Simulation summary

crystal & system & method & remark & log10 of the net rate per site in s⁻¹ at 150 °C, ignoring competing reactions & log10 of the net rate per site in s⁻¹ at 250 °C, ignoring competing reactions & log10 of the net rate per site in s⁻¹ at 350 °C, ignoring competing reactions \\
\hline
bare Ru(0001) & reaction Ru(tmm)(CO)3 → Ru(tmm)(CO)2* + CO* (Ru(tmm)(CO)3 = tricarbonyl(trimethylenemethane)ruthenium) at a full inhibitor layer of methanesulfonic acid (bound by MeSO3H → CH3SO3* + ½ H2; 5.7 per nm²), 1.57 nm² cell, gas at 10 Pa & transition-state theory on optB88-vdW//r2SCAN+rVV10 & not checked against measurements; a structure isn't fully relaxed; an inhibitor lifts off the surface, over an unknown barrier; from a constrained structure, not a true saddle; includes a rearrangement of the surface; the final products' energy is unknown; the inhibitors move aside, over an unknown barrier; with estimated vibrations & -50.2 & -40.8 & -34.4 \\
a-Si3N4 surface bearing 4.3 NH2 groups and 4.3 NH groups per nm² & reaction Ru(tmm)(CO)3 → Ru(tmm)(CO)2* + CO (Ru(tmm)(CO)3 = tricarbonyl(trimethylenemethane)ruthenium) at a full inhibitor layer of acetic acid (bound by AcOH + NH2* → C2H3O2* + NH3; 4.3 per nm²), 10 Pa gas pressure, 1.16 nm² cell & transition-state theory on optB88-vdW//r2SCAN+rVV10 & not checked against measurements; a spectator ligand has slipped on or left its metal; from a constrained structure, not a true saddle; its edge-sharing tetrahedra may be unusually reactive; one patch of a glass that a learned potential made; the constraint may raise the top; the slab has a lower form; the true top may be higher; with estimated vibrations & -19.0 & -15.4 & -13.0 \\